Simulation summary

r2SCAN+U gives monoclinic Cr2NaCl6 (C2/m, No. 12) a field gradient Vzz (Na) of -0.38 ×10²¹ V/m², a field gradient's asymmetry (Na) of 0.46, a quadrupole coupling size (Na) of 0.957 MHz, a highest NQR line (Na) of 0.496 MHz, a field gradient Vzz (Cr) of 5.24 ×10²¹ V/m² and a field gradient's asymmetry (Cr) of 0.01.

r²SCAN predicts that orthorhombic RhRu2La4 (Fdd2, No. 43) has a field gradient Vzz (Ru) of -8.41 ×10²¹ V/m², a field gradient's asymmetry (Ru) of 0.45, a quadrupole coupling size (Ru) of 93.6 MHz, a highest NQR line (Ru) of 27.1 MHz, a field gradient Vzz (Rh) of -4.34 ×10²¹ V/m² and a field gradient's asymmetry (Rh) of 0.93.